Calculated properties

1. BeZrB in P-6m2, hexagonal: DFT-PBEsol superconducting coherence length in the clean limit 1189 nm, λ⟨ω²⟩ 852 meV², London magnetic penetration depth of the defect-free crystal 43 nm, ω_log 36.6 meV